| Formula | Symmetry | Functional | net spin moment [μB per atom] |
|---|---|---|---|
| CdZn2Se3 | Cc, no. 9 | r²SCAN+rVV10 | 0.0 |